{"formula": "V2MoAu", "sg": "P4/mmm", "case": "Hg substituting for Au, 1 in 8", "xc": "hybrid DFT (HSE06)", "ΔE_sub [eV]": 0.5}
{"formula": "Cu4NbRh", "sg": "F-43m, No. 216", "case": "Hf-for-Nb substitution, site fraction 1/4", "xc": "MACE-MPA-0 (machine-learned potential)", "ΔE_sub [eV]": -1.2}
{"formula": "B20 nickel monosilicide", "case": "Hf-for-Ni substitution, site fraction 1/16", "xc": "DFT (r2SCAN)", "ΔE_sub [eV]": 0.9}
{"formula": "Br5ClCs2Ge", "sg": "I4mm, No. 107", "case": "Si-for-Ge substitution, site fraction 1/4", "xc": "DFT (r2SCAN)", "ΔE_sub [eV]": -0.8}
{"formula": "In7AlP4As4", "sg": "Cm", "case": "Sb substituting for P (site 2 of 4), 1 in 12", "xc": "DFT (r2SCAN)", "ΔE_sub [eV]": 0.5}
{"formula": "AgAl4Ga3Sr2", "sg": "P-4m2, No. 115", "case": "Cd-for-Ag substitution, site fraction 1/4", "xc": "r2SCAN+SOC", "ΔE_sub [eV]": 0.2}
{"formula": "L12 Co3Ta", "sg": "Pm-3m, No. 221", "case": "Mg-for-Ta substitution, site fraction 1/8", "xc": "hybrid DFT (HSE06)", "ΔE_sub [eV]": 2.1}
{"formula": "Al6Fe", "sg": "Cmcm, No. 63", "case": "Sc-for-Al substitution (site 2 of 3), site fraction 1/24", "xc": "MACE-MPA-0 (machine-learned potential)", "ΔE_sub [eV]": -0.5}
{"formula": "As2Ba", "sg": "Pc, No. 7", "case": "Pb-for-As substitution (site 4 of 6), site fraction 1/24", "xc": "DFT (r2SCAN)", "ΔE_sub [eV]": 1.0}
{"formula": "Sr2PbO4-type cadmium stannate", "case": "Al-for-Sn substitution, site fraction 1/4", "xc": "DFT-PBEsol", "ΔE_sub [eV]": -1.1}
{"formula": "kesterite Cu2GeTe4Zn", "case": "Ag-for-Zn substitution, site fraction 1/5", "xc": "r2SCAN+rVV10", "ΔE_sub [eV]": 1.0}
{"formula": "Mo3TaW2", "sg": "P4/mmm, No. 123", "case": "vanadium-for-Ta substitution, site fraction 1/4", "xc": "DFT (r2SCAN)", "ΔE_sub [eV]": 0.3}